Computed values

Compound	Space group	Case	observed	Theory	Remark	Result
1T-TiSe2	-	atomically thin sheet, 4 monolayers	-	r²SCAN+rVV10	-	density of states within about 0.2 eV of the Fermi energy 0.238 states/eV per atom
LaYAg2W4O16	C2	-	-	GGA-PBEsol	-	formation energy -2.29 eV atom⁻¹
Ga3AlAs4	P3m1	-	Ga0.75Al0.25As (alloy, F-43m): band gap = 1.81 eV (film, 300 K, direct, reflectivity)	HSE06+D3(BJ)	-	theoretical minimum direct band gap 1.461 eV
SnO	Pmn21	atomically thin sheet, 4 monolayers	-	rVV10	-	cleaving energy 0.42 J/m²
ZrTa5C6	P-3m1	neutral vacancy on the tantalum sublattice (site 2 of 3), relative to the pure elements, supercell of 36 atoms	-	PET-OMAD-S (machine-learned potential)	-	E_f 4.73 eV
ZrWS2Se2	P3m1	Cl substituting for S (next to 3 Zr), 25% Cl	-	DFT-LDA	-	density of states within about 0.4 eV of the Fermi energy 0.321 states/eV per atom
TaMoSe4	Cm	neutral vacancy on the selenium sublattice (site 1 of 4), relative to the pure elements, supercell of 36 atoms	-	r²SCAN	doubtful: it includes the strain energy of another functional's geometry	E_f 2.74 eV
RuNi	R-3m	neutral boron at an interstitial site, 32 atoms per supercell	-	GGA-PBEsol	-	displacement d_max of the most displaced host atom 0.278 Å
Ca2HfZrTe6	P21/c	-	-	r²SCAN	doubtful: it includes the strain energy of another functional's geometry	formation energy -1.28 eV atom⁻¹
ordered In0.8Ga0.2P(100) surface	Imm2	t_film = 8.2 Å	-	optB88-vdW	-	ionization potential 5.26 eV
NaSnP(11-20) surface	P63mc	t_film = 3.8 Å	-	r²SCAN	doubtful: it includes the strain energy of another functional's geometry	surface energy γ 0.56 J/m²
Ni2Si	Pnma	(100) surface, 7.4 Å film	-	revPBE	doubtful: it includes the strain energy of another functional's geometry	surface energy γ 1.84 J/m²
Ti5NbRu6	I4/mmm	neutral vacancy on the titanium sublattice (site 2 of 3), relative to the pure elements, supercell of 24 atoms	-	PET-MAD-S 1.6 (machine-learned potential)	-	E_f 3.45 eV
TiSi2(010) surface	Immm	t_film = 5.1 Å	-	RPBE	doubtful: it includes the strain energy of another functional's geometry	surface energy γ 1.68 J/m²
NaCrSe2	R-3m	(11-20) surface, 3.7 Å film	-	r²SCAN	-	surface energy γ 0.56 J/m²
3C-SiC	F-43m	(110) surface, 6.2 Å film, hydrogen-capped	-	GGA-PBE	-	E_vac − E_CBM 2.71 eV